Calculations on the loss of Cl⁻ from the loosely bound NCl$_{2}$⁻ complex to give NCl in the gas phase with ωB97M-V//ωB97X-D3(BJ) (remark: not checked against measurements) yield an energy of dissociation at 0 K of 0.47 eV.

Calculations on the dissociation of gaseous IrO$_{2}$Br$_{2}$⁺ into IrOBr$_{2}$ and O⁺ with ωB97M-V//ωB97X-D3(BJ) (remark: not checked against measurements; unsure, as CCSD(T) disagrees) yield an energy of dissociation at 0 K of 7.13 eV.

With ωB97M-V//ωB97X-D3(BJ), we obtain for the gas-phase dissociation AlBrI⁻ → AlI⁻ + Br (remark: not checked against measurements) an energy of dissociation at 0 K of 4.54 eV.

With ωB97M-V//ωB97X-D3(BJ), we obtain for SiH$_{3}$ elimination from gaseous Zr(SiH$_{3}$)Cl$_{3}$⁺ yielding ZrCl$_{3}$⁺ (remark: not checked against measurements) an energy of dissociation at 0 K of 1.27 eV.

Calculations on the RhO + OH⁺ product channel in the gas-phase dissociation of RhO(OH)⁺ with ωB97M-V//ωB97X-D3(BJ) (remark: not checked against measurements) yield an energy of dissociation at 0 K of 6.59 eV.

Calculations on the gas-phase dissociation n-C4F9⁺ → CF3CF2CF2CF⁺ (rearranged) + F (parent molecule: nonafluorobutyl radical) with ωB97M-V//ωB97X-D3(BJ) (remark: not checked against measurements) yield an energy of dissociation at 0 K of 5.31 eV.

With ωB97M-V//ωB97X-D3(BJ), we obtain for gas-phase Pd-atom loss from the Pd(CO)⁺ cation to form CO⁺ (remark: not checked against measurements) an energy of dissociation at 0 K of 7.39 eV.

Calculations on the gas-phase dissociation TiI⁺ → Ti + I⁺ with ωB97M-V//ωB97X-D3(BJ) (remark: not checked against measurements; includes a large, rough spin-orbit shift; a ground state's spin is unsure) yield an energy of dissociation at 0 K of 6.34 eV.

Calculations on the SbCl$_{2}$ + CF$_{3}$⁺ product channel in the gas-phase dissociation of Sb(CF$_{3}$)Cl$_{2}$⁺ with ωB97M-V//ωB97X-D3(BJ) (remark: not checked against measurements) yield an energy of dissociation at 0 K of 1.31 eV.

Calculations on the dissociation of gaseous TaI$_{4}$⁺ into TaI$_{3}$ and I⁺ with ωB97M-V//ωB97X-D3(BJ) (remark: not checked against measurements; includes a large, rough spin-orbit shift; a ground state's spin is unsure) yield an energy of dissociation at 0 K of 6.40 eV.

Calculations on the gas-phase dissociation Hdmamp⁺ → CH3C(CH2)(CH3)OH⁺ (rearranged) + NMe2 (parent molecule: 1-dimethylamino-2-methyl-2-propanol) with ωB97M-V//ωB97X-D3(BJ) (remark: not checked against measurements) yield an energy of dissociation at 0 K of 1.68 eV.

Calculations on the gas-phase dissociation Ru(CO)3(NMe3)⁺ → Ru(CO)2(NMe3)⁺ (rearranged) + CO with ωB97M-V//ωB97X-D3(BJ) (remark: not checked against measurements; far from the other functionals) yield an energy of dissociation at 0 K of 1.28 eV.

With ωB97M-V//ωB97X-D3(BJ), we obtain for the gas-phase dissociation Ti(O)H⁻ → TiH + O⁻ (remark: not checked against measurements; unsure, as CCSD(T) disagrees) an energy of dissociation at 0 K of 6.48 eV.

With ωB97M-V//ωB97X-D3(BJ), we obtain for anion dissociation (WO$_{2}$(OH)⁻ → WO(OH) + O⁻, gas phase) (remark: not checked against measurements) an energy of dissociation at 0 K of 7.85 eV.

With ωB97M-V//ωB97X-D3(BJ), we obtain for the gas-phase dissociation TiCl2(OtBu)⁺ → TiCl2 + OtBu⁺ (rearranged) (remark: not checked against measurements) an energy of dissociation at 0 K of 2.35 eV.

With ωB97M-V//ωB97X-D3(BJ), we obtain for the gas-phase dissociation SnMe3(NC4H8)⁻ → SnMe3⁻ + NC4H8 (ligand: pyrrolidino) (remark: not checked against measurements; the ion is at best metastable) an energy of dissociation at 0 K of 0.65 eV.